At the HSE06 level, a gold–selenium defect pair (Au_Si–Se_Si) in silicon (charge +1, spin 1, about C3v symmetry, nucleus: Au with 3 Si at 2.40 Å and 1 Se at 2.74 Å, part of the defect and with the most spin) (remark: transition-metal guests' couplings missed their lab check; the ground state is unsure; the orbital term is left out, and may be large) shows a ¹⁹⁷Au Fermi contact term a_iso of -54.5 MHz and a ¹⁹⁷Au hyperfine anisotropy parameter (A_∥ − a_iso)/2 of -11.4 MHz.